Calculated properties

Within r²SCAN+rVV10, monoclinic Li1 Pa1 S3 [C2/m] is found to have an energy above the ground-state hull of 44 meV atom⁻¹, an E_coh of 5.23 eV/atom, a mass density of 4.58 g/cm3 and an E_form (SOC) of -1.700 eV/atom.
Sr2NiPt3Ga4 [P-4m2] was studied in DFT (r2SCAN), where its V/N equals 19 Å3/atom.
cubic Ir2 Mg1 Zr1 [Fm-3m] was studied in DFT (r2SCAN), where its ε″ (interband, 3 eV) equals 12 and its ε″ (interband, 5 eV) equals 13.
Within DFT (r2SCAN), hexagonal Au1 In3 Ni2 Y3 [P-62m] is found to have a main component V_zz of the EFG tensor at In of -12.8 ×10²¹ V/m², a (V_xx − V_yy)/V_zz at the In site of 0.38, a modulus of the indium nuclear quadrupole coupling e²Qq/h of 239 MHz and a highest nuclear quadrupole resonance frequency of indium of 39.4 MHz.
monoclinic Na1 O6 Si2 Tb1 [P2_1/c] was studied in DFT (r2SCAN), where its mass density equals 4.15 g/cm3.
Within r²SCAN+rVV10 shifted to the HSE06 gap, monoclinic Cu2 Hg1 Se1 Si1 Te3 [Cm] is found to have a zero-frequency electronic refractive index of 3.35, a high-frequency dielectric constant of 11.2, a refractive index at a wavelength of 589 nm of 3.87, a long-wavelength birefringence of 0.169, a 589 nm birefringence of 0.314 and a direct optical absorption onset E_onset at 1 μm⁻¹ of 0.91 eV.
Within DFT (r2SCAN), rhombohedral In1 Se2 Ti1 [R-3m] is found to have an ε′(633 nm) of -2.0 and an imaginary part of the dielectric function at 633 nm of 8.9.
Within r²SCAN+rVV10 shifted to the HSE06 gap, orthorhombic SbPO4 (antimony(III) phosphate) [Pnma] is found to have an index of refraction along a at a wavelength of 589 nm of 1.89, a refractive index along the b axis at 589 nm of 1.99 and a refractive index for 589 nm light polarised parallel to the c-axis of 1.87.